DFT results

We ran DFT-r2SCAN on tetragonal Au<sub>4</sub>Ag<sub>4</sub>Pd (space group I4/mmm) and found that its average net Bader charge per Pd atom is 0.00 e, its average net Bader charge per Ag atom is 0.18 e and its average net Bader charge per Au atom is -0.18 e.
We ran r²SCAN+U on RbCo2O4 (space group Pmmn) and found that its average net Bader charge per Rb atom is 0.88 e, its average net Bader charge per Co atom is 1.58 e and its average net Bader charge per O atom is -1.01 e.
When monoclinic SnAlPt<sub>2</sub>Sr (space group P2<sub>1</sub>/m) is calculated with DFT-r2SCAN, the average net Bader charge per Sr atom is 1.43 e, the average net Bader charge per Pt atom is -1.85 e, the average net Bader charge per Al atom is 1.74 e and the average net Bader charge per Sn atom is 0.52 e.
We ran DFT-r2SCAN on monoclinic GaCrV<sub>4</sub> (space group C2/m) and found that its average net Bader charge per V atom is 0.30 e, its average net Bader charge per Cr atom is -0.31 e and its average net Bader charge per Ga atom is -0.90 e.
When cubic IrRuTi<sub>2</sub> (space group Fm-3m) is calculated with DFT-r2SCAN, the average net Bader charge per Ti atom is 1.50 e, the average net Bader charge per Ru atom is -1.07 e and the average net Bader charge per Ir atom is -1.93 e.
We ran r²SCAN+U+rVV10 on monoclinic CoMgBr<sub>4</sub> (space group C2/m) and found that its average net Bader charge per Mg atom is 1.71 e, its average net Bader charge per Co atom is 1.14 e and its average net Bader charge per Br atom is -0.71 e.
When triclinic C<sub>9</sub>H<sub>15</sub>N<sub>5</sub>O<sub>3</sub> (space group P-1) is calculated with r²SCAN+rVV10, the average net Bader charge per C atom is 0.65 e, the average net Bader charge per H atom is 0.18 e, the average net Bader charge per O atom is -1.02 e and the average net Bader charge per N atom is -1.10 e.
We ran r²SCAN+rVV10 on monoclinic C<sub>4</sub>H<sub>10</sub>N<sub>4</sub>Si (space group P2<sub>1</sub>) and found that its average net Bader charge per Si atom is 2.98 e, its average net Bader charge per C atom is -0.37 e, its average net Bader charge per N atom is -0.52 e and its average net Bader charge per H atom is 0.06 e.